DFT results

B2Zr [P6/mmm], interstitial Mn (Mn_{i}) by RPBE on r2SCAN geometries (remark: not checked against measurements; may not be converged with the cell's size; it pushes an atom of B off its site) -> dissolution energy of Mn, referenced to bulk Mn 7.69 eV
an extra W atom in organosilicate glass (SiCOH) with two methyl groups to three Si, charge +2, Fermi level at mid-gap, mean over cells' lowest sites by HSE06 on r2SCAN geometries (remark: not checked against measurements; the glass is a bond-switching model) -> solution energy relative to an isolated W atom -0.70 eV
Ni2Si [Pnma], interstitial Rh by optB86b-vdW on r2SCAN geometries (remark: not checked against measurements; it pushes an atom of Ni off its site) -> dissolution energy of Rh, referenced to bulk Rh 2.51 eV
Al3Ti [I4/mmm], interstitial P (P_{i}), lowest-energy site, P coordinated by 5 Al and 4 Ti, host Al pushed off lattice sites, P from PH3 with H2 released by r2SCAN+rVV10 on rescaled r2SCAN geometries (remark: not checked against measurements) -> heat of solution without zero-point correction 1.27 eV, solution energy with zero-point vibrational energy (ZPVE) evaluated at the r2SCAN level 1.09 eV
amorphous Ta2O5, one Ne atom, at one cell's lowest site, centred 2.6 Å from the nearest atom of the undisturbed glass, closest contact Ne to O 2.66 Å by r2SCAN+rVV10 (remark: not checked against measurements; a learned potential made the glass) -> solution energy (relative to the free gas, negative if bound) -0.13 eV, ZPE correction to the solution energy 0.02 eV
Si2Ti [Fddd], Os at the Si position (Os_{Si}), chemical potentials bounded by the elemental phases or spontaneous vacancy formation, competing compounds not considered by PBEsol on r2SCAN geometries (remark: not checked against measurements) -> Os impurity formation energy in the Ti-rich limit, referenced to bulk Os 0.80 eV, Os impurity formation energy in the Si-rich limit, referenced to bulk Os 1.81 eV
CZr [Fm-3m], Ir at the Zr position (Ir_{Zr}) by optB86b-vdW on r2SCAN geometries (remark: not checked against measurements) -> heat of solution of iridium (references: bulk Ir and bulk Zr) 4.50 eV
C2SiTi3 [P6_3/mmc], Fe at the Ti position (Fe_{Ti}), lowest-energy inequivalent site by PBEsol on r2SCAN geometries (remark: not checked against measurements) -> heat of solution of iron (references: bulk Fe and bulk Ti) 2.35 eV
Nb atom inserted into amorphous Ni60Nb40, inserted into the largest voids, then relaxed, average over sites by RPBE on r2SCAN geometries (remark: not checked against measurements; a learned potential made the glass) -> dissolution energy relative to bulk Nb 0.66 eV, E_sol(TS) of the lowest-barrier hop, ref. bulk Nb 1.96 eV
amorphous MgSiO3, one Ar atom, at one cell's lowest site, centred 2.3 Å from the nearest atom of the undisturbed glass, closest contact Ar to O 2.86 Å by r2SCAN on r2SCAN+rVV10 geometries (remark: not checked against measurements; a learned potential made the glass; bonds of the glass change) -> solution energy (relative to the free gas, negative if bound) 0.46 eV
CMo [P-6m2], Zr at the Mo position (Zr_{Mo}), chemical potentials bounded by the elemental phases or spontaneous vacancy formation, competing compounds not considered by RPBE on r2SCAN geometries (remark: not checked against measurements) -> Zr impurity formation energy in the Mo-rich limit, referenced to bulk Zr 0.80 eV, Zr impurity formation energy in the C-rich limit, referenced to bulk Zr 0.43 eV
AlNTi2 [P6_3/mmc], In at the Ti position (In_{Ti}) by DFT-r2SCAN (remark: not checked against measurements) -> heat of solution of indium (references: bulk In and bulk Ti) 3.69 eV
AlOs [Pm-3m], Co at the Al position (Co_{Al}) by optB86b-vdW on r2SCAN geometries (remark: not checked against measurements) -> heat of solution of cobalt (references: bulk Co and bulk Al) 1.58 eV
CW2 [P-31m], Li at the W position (Li_{W}), chemical potentials bounded by the elemental phases or spontaneous vacancy formation, competing compounds not considered by PBEsol on r2SCAN geometries (remark: not checked against measurements) -> Li impurity formation energy in the W-rich limit, referenced to bulk Li 0.08 eV, Li impurity formation energy in the C-rich limit, referenced to bulk Li -0.03 eV
Si2Zr [Cmcm], Ti at the Si position (Ti_{Si}), lowest-energy inequivalent site, rich limits bounded by the elemental phases or spontaneous vacancy formation, competing compounds not considered by optB86b-vdW on r2SCAN geometries (remark: not checked against measurements) -> Ti impurity formation energy in the Zr-rich limit, referenced to bulk Ti -0.37 eV, Ti impurity formation energy in the Si-rich limit, referenced to bulk Ti 0.64 eV
Au [Fm-3m], Cl at a vacancy trap site, Cl coordination: 12 Au, incl. E_f(vacancy), Cl source: HCl, H2 released by r2SCAN+rVV10 on rescaled r2SCAN geometries (remark: not checked against measurements) -> heat of solution without zero-point correction 1.82 eV, solution energy with zero-point vibrational energy (ZPVE) evaluated at the r2SCAN level 1.80 eV